Formula; System; Theory; Remark; Q_perm per atom, from diamond [eV]; Diffusion activation energy E_D [eV]
one carbon atom introduced into the amorphous W4N structure; in one cell, at the highest saddle of the easiest endless path, with nearby atoms W 1.93, W 1.98, W 2.18, W 2.23, W 2.36 Å away, without zero-point energy; PBEsol on rescaled r²SCAN geometries; "not checked against measurements; for H in metallic glasses such barriers are mostly above the measured ones; a learned potential made the glass"; 1.80; 2.98